Calculated properties

r2SCAN+rVV10 gives Hg_Al in AlNb2Ru4Ti in R-3m (sublattice concentration 1/4) a density of states within about 0.4 eV of the Fermi energy of 0.538 states/eV per atom.

DFT (r2SCAN) gives Ni2PdCd4 in I4/mmm (remark: doubtful: the cell and its end members may not have kept one structure) an enthalpy of mixing ΔH_mix from the Immm end members Pd3Cd4 and Ni3Cd4 of 4.804 meV atom⁻¹.

r2SCAN+SOC gives Ca4PSn in P4/mmm a computed band gap of 0.00 eV.

DFT (PBEsol) predicts that v_Al (q = 0) in AlHfMn4 in F-43m (24-atom cell, chemical potentials of the pure elements) has a formation energy E_f of 3.85 eV.

r2SCAN+SOC predicts that As_Te (q = 0) in AsTeY in P4/nmm (48-atom cell, chemical potentials of the pure elements) (remark: doubtful: it includes the strain energy of another functional's geometry) has a formation energy E_f of 0.84 eV.

DFT (PBEsol) gives Ag3Pt13 in Amm2 a density of states within about 0.4 eV of the Fermi energy of 1.219 states/eV per atom.

DFT (LDA) predicts that v_In (q = 0) (site 2 of 2) in Al3In4Sb7 in Imm2 (28 atoms/cell) has a computed HOMO-LUMO energy gap ΔEHL of 0.000 eV.

DFT (r2SCAN) predicts that BaF8Sn2V in P-1 has a cell volume per atom of 16.3 Å³ per atom.

DFT (r2SCAN) gives S_Cl in Cl6Fr2Pt in Fm-3m (sublattice concentration 1/24) a lattice parameter a of 10.49 Å, a mean distance between the dopant and the closest atom of 2.271 Å and a relative change in mean atomic volume of 0.089 %.

DFT (PBEsol) gives P3Pd2Pt2Sr2 in I-4m2 a cell volume per atom of 18.4 Å³ per atom.

r2SCAN+rVV10 predicts that Mg4ZnSSe4 in P1 has a computed band gap of 3.12 eV.

DFT (r2SCAN) predicts that the (001) surface of Ti2Nb2C3 in C2/m (15.8 Å film) has a density of states within about 0.2 eV of the Fermi energy of 0.522 states/eV per atom.

DFT (LDA) predicts that Cr3Ge2V3 in R32 has a density of states within about 0.2 eV of the Fermi energy of 0.492 states/eV per atom.

DFT (r2SCAN) gives the (10-11) CCr2Pd2 surface in R-3m (film thickness 9.6 Å) (remark: doubtful) a density of states within about 0.2 eV of the Fermi energy of 0.712 states/eV per atom, a spin polarization around the Fermi energy of 30.96 % and a largest single-site spin moment (m_max) of 2.747 μB.

vdW-DF3-opt1 predicts that the (10-11) surface of SrCa8Bi6 in R-3 (14.8 Å film) has a computed band gap of 0.45 eV.

hybrid DFT (HSE06) gives In_Ga (site 5 of 7) in As3Ga7P3Sb in R3m (sublattice concentration 1/21) an energy of substitution of 0.23 eV.

DFT (r2SCAN) gives F substituting for O (next to 1 Ir and 5 Li) in Li4IrO5 in I4/m (20% F) a unit cell dimension c of 3.867 Å, an average bond length at the dopant site (6 nearest neighbors) of 2.142 Å and a relative change in mean atomic volume of 3.616 %.

DFT (PBEsol) gives MgScZr2 in Pmm2 a bulk modulus K of 66 GPa.

MEAM (force field) gives MnCo5Ni4 in Pmmm a bulk modulus K of 198 GPa.

DFT (PBEsol) predicts that v_Hg (q = 0) (site 2 of 6) in CdHg6Te7 in P1 (28 atoms/cell) has a computed HOMO-LUMO energy gap ΔEHL of 0.000 eV.

HISS gives the (100) surface of LaGe in Cmcm (11.3 Å film) a computed band gap of 0.00 eV. Experiment gives bulk LaGe (Pnma) a band gap of 0 eV (metallic, no gap).

DFT (PBEsol) predicts that Cr_V in a sheet of HfS2Se2V (sublattice concentration 1/6) (remark: doubtful: the cells may be in different spin or electronic states, so their differences needn't come from the stated change) has an energy of substitution of 0.55 eV.

DFT (r2SCAN) gives Mo_Ti (site 3 of 3) in Ir3Ti5 in P4/mmm (sublattice concentration 1/20) a density of states within about 0.4 eV of the Fermi energy of 0.755 states/eV per atom.

vdW-DF3-opt2 predicts that Cl substituting for S (site 2 of 2) in Y8C3NS4 in R-3m (1 in 8) has a density of states within about 0.4 eV of the Fermi energy of 0.194 states/eV per atom.

DFT (r2SCAN) gives Fe_Ir (site 2 of 3) in GaIr3La4 in Pmm2 (sublattice concentration 1/12) an energy of substitution of 1.85 eV.

r2SCAN+SOC predicts that the (11-20) Ag3Cu4 surface in R-3m (film thickness 4.1 Å) (remark: doubtful: the k-mesh, or the interpolation on it, may be too coarse) has a work function φ of 4.28 eV.

EAM (force field) predicts that Fe4Mo in P-1 has a cell volume per atom of 12.4 Å³ per atom.

DFT (r2SCAN) predicts that CoNi3Sc4 in P4/mmm has a density of states within about 0.2 eV of the Fermi energy of 0.553 states/eV per atom, a spin polarization around the Fermi energy of 3.88 % and a largest single-site spin moment (m_max) of 1.321 μB.

DFT (PBEsol) predicts that N_S (site 1 of 6) in Cd2MgS3 in P3m1 (sublattice concentration 1/18) (remark: doubtful: the moment doesn't fit the electron count, so bands are partly filled on this k-mesh) has a total spin magnetic moment of the cell of 0.619 μB and a largest single-site spin moment (m_max) of 0.108 μB.

DFT (PBEsol) gives the (1 1 0) Au3Bi2In2 surface in C2/m (film thickness 4.1 Å) (remark: doubtful: the cells may differ in a second way, such as a distortion that only some of them made, so their differences needn't come from the stated change) a surface formation energy of 0.67 J m⁻².

DFT (r2SCAN) predicts that GeLaNNi2 in Cmcm has a lattice parameter a of 3.681 Å, a b lattice parameter of 11.35 Å, a unit cell dimension c of 6.987 Å, a theoretical density of 7.803 g/cc, a mean nearest-neighbour distance of 2.156 Å and a minimum nearest-neighbour distance of 1.931 Å.

AM05 gives SrAuBi in F-43m a density of states within about 0.4 eV of the Fermi energy of 0.128 states/eV per atom.